{"formula": "tetragonal Ag2BaSe2", "sg": "I4/mmm", "case": "(001)-plane biaxial strain: +2%, cell clamped out of plane", "xc": "SevenNet-0 (machine-learned potential)", "energy difference ΔE with respect to the unstrained lattice [meV per atom]": 5.978, "half-trace of the in-plane stress tensor (compression negative) [GPa]": 1.793}
{"formula": "rhombohedral ordered AlP0.75As0.25", "sg": "R3m", "case": "-2% strain applied along the [1-100] axis", "xc": "SevenNet-l3i5 (machine-learned potential)", "energy difference ΔE with respect to the unstrained lattice [meV per atom]": 2.855, "uniaxial normal stress (compression negative) [GPa]": -2.125}
{"formula": "ZnTe", "case": "biaxially strained by -1.2% in the (001) plane", "xc": "SevenNet-0 (machine-learned potential)", "energy difference ΔE with respect to the unstrained lattice [meV per atom]": 1.229, "half-trace of the in-plane stress tensor (compression negative) [GPa]": -0.558}
{"formula": "zincblende AlP", "case": "biaxially strained by -0.8% in the (001) plane", "xc": "PET-OMat-S (machine-learned potential)", "energy difference ΔE with respect to the unstrained lattice [meV per atom]": 1.118, "half-trace of the in-plane stress tensor (compression negative) [GPa]": -1.061}
{"formula": "trigonal Ti2Si3C5", "sg": "P3m1", "case": "uniaxially strained by +2.4% along [1-100], zero transverse strain", "xc": "MACE-MPA-0 (machine-learned potential)", "energy difference ΔE with respect to the unstrained lattice [meV per atom]": 6.759, "uniaxial normal stress (compression negative) [GPa]": 7.580}
{"formula": "orthorhombic Ge2SiC", "sg": "Pmm2", "case": "-1% strain applied along the [010] axis", "xc": "PET-MAD-S 1.6 (machine-learned potential)", "remark": "doubtful: it relaxed to a cell whose proportions differ from the given one's by over 8%", "energy difference ΔE with respect to the unstrained lattice [meV per atom]": 0.643, "uniaxial normal stress (compression negative) [GPa]": -1.399}
{"formula": "orthorhombic WTa", "sg": "Cmmm", "case": "-2.25% strain applied along the [001] axis", "xc": "MACE-MPA-0 (machine-learned potential)", "energy difference ΔE with respect to the unstrained lattice [meV per atom]": 6.829, "uniaxial normal stress (compression negative) [GPa]": -5.707}
{"formula": "beta-BiI", "sg": "C2/m", "case": "biaxially strained by +1% in the (100) plane", "xc": "rev-vdW-DF2", "energy difference ΔE with respect to the unstrained lattice [meV per atom]": 0.757, "half-trace of the in-plane stress tensor (compression negative) [GPa]": 0.306}